Simulation summary

gas-phase reaction CH2CCHCHCHCCH → CHCCHCCHCCH + H2
functional: r2SCAN-D4//PBE0-D3(BJ)
remark: the same calculation in ωB97M-V missed its lab check on main-group barriers
activation enthalpy ΔH‡ at 298 K, one step: 342.9 kJ/mol

protonolysis reaction AlH(CH$_3$)$_2$(g) + PH$_3$(g) → Al(CH$_3$)$_2$(PH$_2$)(g) + H$_2$(g)
functional: PBE0-D3(BJ)//ωB97X-D3(BJ)
remark: the same calculation in ωB97M-V missed its lab check on activation energies
ΔH‡(298 K) relative to separated reactants on the singlet surface: 37.8 kJ/mol

the gas-phase abstraction W(CH3)6 + O → W(CH2)(CH3)5 + OH
functional: r2SCAN-D4//ωB97X-D3(BJ) (ωB97X-V for some structures)
remark: the same calculation in ωB97M-V missed its lab check on activation energies
298 K activation enthalpy for the triplet channel measured from the separated-reactant asymptote: -43.1 kJ/mol

protonolysis reaction GaF$_2$I(g) + HI(g) → GaFI$_2$(g) + HF(g)
functional: PBE0-D3(BJ)//ωB97X-D3(BJ)
remark: the same calculation in ωB97M-V missed its lab check on activation energies
ΔH‡(298 K) relative to separated reactants on the singlet surface: -27.2 kJ/mol

gas-phase ligand exchange Ni(allyl)Cp + BCl$_3$ = NiClCp + BCl$_2$CH$_2$CHCH$_2$
functional: r2SCAN-D4//ωB97X-D3(BJ)
remark: not checked against measurements
298 K activation enthalpy for the triplet channel measured from the separated-reactant asymptote: 89.3 kJ/mol

gas-phase protolysis RuCp2 + CH3C(O)OH → Ru(CH3C(O)O)Cp + CpH
functional: PW6B95-D3(BJ)//ωB97X-D3(BJ)
remark: the same calculation in ωB97M-V missed its lab check on activation energies; the saddle lies below the separated products
ΔH‡(298 K) relative to separated reactants on the singlet surface: 194.7 kJ/mol

the gas-phase abstraction Ni(acac)2 + NH2 → Ni(CH3C(O)CHC(CH2)O)(acac) + NH3, acac: acetylacetonate
functional: ωB97M-V//ωB97X-D3(BJ)
remark: this method missed its lab check on activation energies; a ground state's spin is unsure
transition-state enthalpy relative to the free reactants at 298 K for the quartet pathway: 26.3 kJ/mol

gas-phase ligand-exchange reaction V(N(CH$_3$)$_2$)4 + Si$_2$H$_6$ → VH(N(CH$_3$)$_2$)3 + CH$_3$N(CH$_3$)SiH$_2$SiH$_3$
functional: r2SCAN-D4//ωB97X-D3(BJ)
remark: not checked against measurements; the saddle lies below the separated products
activation enthalpy at 298 K relative to the separated reactants on the doublet surface: 41.8 kJ/mol